With DFT (r2SCAN), we obtain for the calcium lanthanum oxide CaLa$_{2}$O$_{4}$ (#122) a calculated density of 6.13 g cm⁻³ and a cohesive energy of the solid of 6.50 eV atom⁻¹. Calculations on Li$_{6}$TaTe$_{3}$SeI$_{3}$ (#146) with DFT (r2SCAN) yield a calculated density of 4.02 g cm⁻³, an E$_{compound}$ − E$_{competing}$ phases of 55 meV per atom and a cohesive energy of the solid of 3.26 eV atom⁻¹. Calculations on HfTiB4 (P6/mmm) with DFT (r2SCAN) yield a calculated density of 8.11 g cm⁻³, an E$_{compound}$ − E$_{competing}$ phases of 12 meV per atom, a cohesive energy of the solid of 7.05 eV atom⁻¹ and a DOS at E$_{F}$ of 0.11 per eV per atom. With DFT (r2SCAN), we obtain for the barium iron nitride BaFe$_{2}$N$_{2}$ (#59) a calculated density of 5.88 g cm⁻³, a cohesive energy of the solid of 4.51 eV atom⁻¹ and a DOS at E$_{F}$ of 0.341 per eV per atom. With r2SCAN+rVV10, we obtain for the scandium beryllium arsenide ScBeAs (#187) a calculated density of 4.76 g cm⁻³, a cohesive energy of the solid of 4.58 eV atom⁻¹ and a DOS at E$_{F}$ of 0.10 per eV per atom. Calculations on FeF3 (Fd-3m) with r2SCAN+U yield a calculated density of 2.69 g cm⁻³ and an E$_{compound}$ − E$_{competing}$ phases of 31 meV per atom. As measured, FeF3 (R-3c) has a density of 3.52 g/cm³ (293 K). Calculations on Mg3Sb2 (Fdd2) with DFT (r2SCAN) yield a calculated density of 3.66 g cm⁻³, an E$_{compound}$ − E$_{competing}$ phases of 45 meV per atom and a cohesive energy of the solid of 2.52 eV atom⁻¹. Measurements on Mg3Sb2 (P-3m1) find a density of 4.088 g/cm³ (298 K). Calculations on stannite Cu$_{2}$CdSnS$_{4}$ with r2SCAN+rVV10 yield a calculated density of 4.83 g cm⁻³, an E$_{compound}$ − E$_{competing}$ phases of 7 meV per atom and a cohesive energy of the solid of 3.70 eV atom⁻¹. In experiments on Cu2CdSnS4 (I-42m), the density is 4.75 g/cm³ (tetragonal). With DFT (r2SCAN), we obtain for intermetallic MgHfCo$_{4}$ (#216) a calculated density of 9.15 g cm⁻³, an E$_{compound}$ − E$_{competing}$ phases of 8 meV per atom, a cohesive energy of the solid of 4.66 eV atom⁻¹ and a DOS at E$_{F}$ of 1.20 per eV per atom. With DFT (r2SCAN), we obtain for Ba3AgBi4O12 (I4/mmm) a calculated density of 8.12 g cm⁻³, an E$_{compound}$ − E$_{competing}$ phases of 33 meV per atom, a cohesive energy of the solid of 4.26 eV atom⁻¹ and a DOS at E$_{F}$ of 0.15 per eV per atom. Calculations on Tl$_{2}$GeTe$_{5}$ (#140) with r2SCAN+rVV10 yield a calculated density of 7.12 g cm⁻³, an E$_{compound}$ − E$_{competing}$ phases of 12 meV per atom and a cohesive energy of the solid of 2.82 eV atom⁻¹. In experiments on Tl2GeTe5 (tetragonal, P4/mbm), the density is 7.34 g/cm³ (X-ray density). With r2SCAN+rVV10, we obtain for the potassium actinium sulfide KAcS$_{2}$ (#194) a calculated density of 4.44 g cm⁻³, an E$_{compound}$ − E$_{competing}$ phases of 14 meV per atom and a cohesive energy of the solid of 4.91 eV atom⁻¹. With DFT (r2SCAN), we obtain for tetragonal ErRu2Si2 (I4/mmm) a calculated density of 8.68 g cm⁻³, an E$_{compound}$ − E$_{competing}$ phases of -158 meV per atom and a DOS at E$_{F}$ of 0.42 per eV per atom. With DFT-PBEsol, we obtain for intermetallic MgHf$_{2}$Ir$_{4}$Cd (#141) a calculated density of 16.30 g cm⁻³, an E$_{compound}$ − E$_{competing}$ phases of 61 meV per atom and a DOS at E$_{F}$ of 0.11 per eV per atom. With DFT (r2SCAN), we obtain for LiAl$_{4}$O$_{5}$(OH)$_{3}$ (#8) a calculated density of 3.25 g cm⁻³, an E$_{compound}$ − E$_{competing}$ phases of 22 meV per atom and a cohesive energy of the solid of 5.45 eV atom⁻¹. Calculations on SnSb$_{2}$Te (#160) with r2SCAN+rVV10 yield a calculated density of 6.41 g cm⁻³, an E$_{compound}$ − E$_{competing}$ phases of 18 meV per atom, a cohesive energy of the solid of 3.01 eV atom⁻¹ and a DOS at E$_{F}$ of 0.04 per eV per atom. Calculations on SrPb3Mn4S4Br8 (Pm) with r2SCAN+U+rVV10 yield a calculated density of 5.45 g cm⁻³ and an E$_{compound}$ − E$_{competing}$ phases of 41 meV per atom. Calculations on chalcopyrite CuBSe$_{2}$ (#122) with DFT (r2SCAN) yield a calculated density of 5.70 g cm⁻³ and an E$_{compound}$ − E$_{competing}$ phases of 42 meV per atom. With DFT (r2SCAN), we obtain for Fe2GeS4 (Pnma) a calculated density of 3.96 g cm⁻³, an E$_{compound}$ − E$_{competing}$ phases of 42 meV per atom and a cohesive energy of the solid of 4.03 eV atom⁻¹. Calculations on Zn$_{2}$SiS$_{2}$ (#8) with DFT (r2SCAN) yield a calculated density of 3.75 g cm⁻³, an E$_{compound}$ − E$_{competing}$ phases of 49 meV per atom and a cohesive energy of the solid of 3.44 eV atom⁻¹. Calculations on SrGaAsTe (#36) with DFT (r2SCAN) yield a calculated density of 4.94 g cm⁻³, an E$_{compound}$ − E$_{competing}$ phases of 328 meV per atom and a cohesive energy of the solid of 3.36 eV atom⁻¹. Calculations on VTeOF$_{7}$ (#8) with r2SCAN+rVV10 yield a calculated density of 3.68 g cm⁻³, an E$_{compound}$ − E$_{competing}$ phases of 5 meV per atom and a cohesive energy of the solid of 4.23 eV atom⁻¹. With vdW-DF-cx, we obtain for Ge$_{2}$Se$_{3}$ (#194) a calculated density of 5.73 g cm⁻³ and a DOS at E$_{F}$ of 0.29 per eV per atom. With DFT (r2SCAN), we obtain for AlSiS$_{3}$ (#12) a calculated density of 2.50 g cm⁻³, an E$_{compound}$ − E$_{competing}$ phases of 49 meV per atom and a cohesive energy of the solid of 4.33 eV atom⁻¹.